First-principles data

With r²SCAN, we obtain for Ni5Zn2Ge [I4/mmm] a reflectivity (450 nm) of 48 %, a reflectivity (550 nm) of 57 %, a reflectivity (633 nm) of 63 % and a reflectivity (650 nm) of 64 %. With r2SCAN+rVV10, we obtain for Ba2Bi [I4/mmm] a reflectivity (450 nm) of 38 %, a reflectivity (550 nm) of 40 %, a reflectivity (633 nm) of 37 % and a reflectivity (650 nm) of 36 %. With r²SCAN, we obtain for Rh9Ir2Pt [P4/mmm] a reflectivity (450 nm) of 77 %, a reflectivity (550 nm) of 81 %, a reflectivity (633 nm) of 82 % and a reflectivity (650 nm) of 82 %. With r²SCAN, we obtain for BaPtGe3 [I4mm] a reflectivity (450 nm) of 52 %, a reflectivity (550 nm) of 49 %, a reflectivity (633 nm) of 50 % and a reflectivity (650 nm) of 50 %. Calculations on Y2CuGa2 [P4/mbm] with r²SCAN yield a reflectivity (450 nm) of 44 %, a reflectivity (550 nm) of 46 %, a reflectivity (633 nm) of 55 % and a reflectivity (650 nm) of 56 %. With r2SCAN+rVV10, we obtain for Sb3Te2S [P-3m1] a reflectivity (450 nm) of 66 %, a reflectivity (550 nm) of 62 %, a reflectivity (633 nm) of 60 % and a reflectivity (650 nm) of 59 %. With r2SCAN+rVV10, we obtain for Zr2BiSb [P6_3/mmc] a reflectivity (450 nm) of 47 %, a reflectivity (550 nm) of 45 %, a reflectivity (633 nm) of 47 % and a reflectivity (650 nm) of 48 %. Calculations on Ba2PdGe2 [C2/m] with r²SCAN yield a reflectivity (450 nm) of 37 %, a reflectivity (550 nm) of 39 %, a reflectivity (633 nm) of 44 % and a reflectivity (650 nm) of 44 %.